Calculated properties

* (11-20)-oriented HgZn4Se2Te3 surface (R3m), 4.2 Å film: r2SCAN+SOC (remark: doubtful: it includes the strain energy of another functional's geometry) surface energy per unit area 0.20 J/m²
* (100)-oriented Cd3Hg2SeTe4 surface (Imm2), 9.1 Å film: MACE-MPA-0 (machine-learned potential) surface energy per unit area 0.13 J/m²
* HfCoGe (Pnma), (100) surface, 6.4 Å film: PBEsol surface energy per unit area 2.37 J/m²
* Ir2Co3 (I4/mmm), (110) surface, 3.7 Å film: r2SCAN (remark: doubtful) surface energy per unit area 2.66 J/m²
* (110)-oriented CaSiN2 surface (I-42d), 3.7 Å film: PBEsol surface energy per unit area 1.60 J/m²
* (110)-oriented Co4Zn surface (I4/m), 7.8 Å film: HSE06 (remark: doubtful: it includes the strain energy of another functional's geometry) surface energy per unit area 1.92 J/m²
* (010)-oriented RbGeF2Cl surface (P2_1/m), 12.0 Å film: optB88-vdW (remark: doubtful: it includes the strain energy of another functional's geometry) surface energy per unit area 0.27 J/m²
* (100)-oriented TaRuRhGa surface (I-4m2), 10.3 Å film: HISS (remark: doubtful: it includes the strain energy of another functional's geometry) surface energy per unit area 2.91 J/m²
* (0001)-oriented Mg3BN3 surface (P6_3/m), 4.5 Å film: WC (remark: doubtful: it includes the strain energy of another functional's geometry) surface energy per unit area 0.74 J/m²
* (100)-oriented Sc2MnRh3 surface (Cmmm), 4.4 Å film: PBEsol surface energy per unit area 1.89 J/m²
* (110)-oriented NbCoNiAl surface (F-43m), 8.3 Å film: HSE06 (remark: doubtful: it includes the strain energy of another functional's geometry) surface energy per unit area 2.29 J/m²
* Pt2Ag (P21/m), (100) surface, 8.1 Å film: LDA (remark: doubtful: it includes the strain energy of another functional's geometry) surface energy per unit area 1.75 J/m²